{"formula": "amorphous indium zinc oxide with an atomic In:Zn ratio of 1:2", "case": "O atom (bonded to 1 In and 3 Zn; 3.19 Å from the defect) at an O vacancy holding two H (charge +2; as one H on metal and a hydroxyl; the missing O was bonded to 2 In and 2 Zn; nearest metals Zn at 1.9 Å, In at 2.4 Å, Zn at 2.7 Å, In at 2.7 Å and Zn at 3.1 Å)", "xc": "LAK on r2SCAN geometries", "remark": "such values missed their lab check; a learned potential made the glass", "C_Q (e²qQ/h) of ¹⁷O [MHz]": -2.82}
{"formula": "α-cristobalite SiO2(101) surface with 4.9 single silanols/nm²", "case": "etch step (*O)3Si(CH3) + HCl(g) → (*O)3SiCl + CH4(g) (HCl replacing CH3), 1.63 nm² cell", "xc": "HSE06-D3(BJ)//r2SCAN+rVV10 with a ωB97M-V cluster correction", "remark": "not checked against measurements", "reactant adsorption energy (negative if bound) [eV]": -0.46}
{"formula": "TiO2 (anatase, (101) surface, no adsorbates)", "case": "ordered monolayer of the carboxylic acid C8H8O2 (R-COOH → RCOO* + H*, R = benzyl, H* on a surface anion), 5.17 molecules per nm², 2 per cell", "xc": "optB88-vdW on rev-vdW-DF2 geometries", "remark": "this kind of calculation missed its lab check; such changes were mostly too negative", "ΔWF upon coating (vacuum-level offset, band bending not included) [eV]": -0.80}
{"formula": "initially bare Cu(111), then modified (added O: 13.7 per nm²)", "case": "recoil ejection of Cu from the surface, kick along the outward normal to the Cu atom, which has 4 Cu-Cu and 2 Cu-O bonds to the surface and lies 0.93 Å below the highest atom, 0.66 nm² cell at 0 K", "xc": "DFT (r2SCAN)", "remark": "this method missed its lab check on differences between elements' cohesive energies", "rigid dissociation energy for loss of neutral Cu (no atoms relaxed) [eV]": 4.88}
{"formula": "HfF4(100)", "case": "ligand transfer F* + SiCl4 → Cl* + SiFCl3, which hands Cl to a top Hf atom (originally bonded to 6 F; already with 2 Cl in place of as many F), 1.52 nm² cell", "xc": "RPBE//r2SCAN+rVV10", "remark": "r2SCAN+rVV10 missed its lab check on barriers; other bonds change too", "reverse activation barrier relative to the adsorbed products [eV]": 1.37}
{"formula": "first transition state in the aqueous cleavage of the Si-O bond of SiF3-OZr(OH)3 (a cluster model of a silicate of Zr) by H3PO4", "case": "3 further explicit waters, etchant at 1 mol/L, associative path; at this point: Si-O forms", "xc": "ωB97M-V/SMD//B3LYP-D4", "Si(central)–O(leaving) Wiberg index": 0.89, "IAO charge on the central Si atom [e]": 2.06, "IAO-derived partial atomic charge on the O being displaced [e]": -0.97, "Si-O Wiberg bond order (forming bond)": 0.13}
{"formula": "zinc-blende CdTe", "sg": "F-43m", "case": "Nb on Cd's site", "xc": "r2SCAN+rVV10 with HSE06 band edges", "remark": "a further charge may be stable", "lowest stable charge state [e]": 0.00}
{"formula": "HfO2", "sg": "Pca21", "case": "H_i-N_O complex, charge +2, at a 3-fold site of O, C1 symmetry, local vibrational mode: the 3rd highest of 4, a bend or wag of H across its bond to N", "xc": "DFT (r2SCAN)", "harmonic ¹⁴N → ¹⁵N isotope shift for the defect N atom [cm^-1]": -5.8, "¹⁶O → ¹⁸O isotope shift of the harmonic frequency for an O atom 1.50 Å from the defect N atom [cm^-1]": -1.2}
{"formula": "diamond cubic Si", "case": "S_Si-Bi_Si complex, charge 0, spin 1/2, about Cs symmetry, nucleus: Si with 4 Si at 2.34 to 2.36 Å, 5.82 Å from the atom with the most spin, mean of 2 alike", "xc": "DD-PBE0 on HSE06 geometries", "remark": "probably depends on the cell's size", "net spin within the atom's Voronoi cell [electrons]": 0.005}
{"formula": "SiH3SiH2 adsorbate on CoSi2(111) (Si termination) precovered with diisopropylacetamidinate at 1.3 nm⁻²", "case": "1.49 nm² cell, iPr-amd: N,N'-diisopropylacetamidinate", "xc": "rev-vdW-DF2", "minimum adsorbate–surface Si–Co distance [angstrom]": 2.33, "shortest bond from adsorbate Si to surface Si [angstrom]": 2.78, "maximum Si–H bond distance in the adsorbate [angstrom]": 1.52, "Si-Si bond length of the adsorbed species [angstrom]": 2.37}
{"formula": "amorphous phase of In-Ga-Zn-O with 3:2:1 cation stoichiometry", "case": "O atom (bonded to 1 In, 2 Ga and 1 Zn at 1.89 to 2.13 Å), defect-free, quenched sample 8", "xc": "DFT (r2SCAN)", "remark": "such values missed their lab check; a learned potential made the glass", "C_Q (e²qQ/h) of ¹⁷O [MHz]": -2.71, "quadrupolar asymmetry": 0.71}
{"formula": "alpha-Al2O3", "case": "Ni_i center, net spin 2 μB at charge +2 and 1 μB at charge +1", "xc": "HISS", "remark": "such values missed their lab check", "free-to-bound emission linewidth at 0 K (electron capture in charge state +2) [eV]": 0.82, "emission FWHM at 0 K for hole capture in charge state +1 [eV]": 0.83}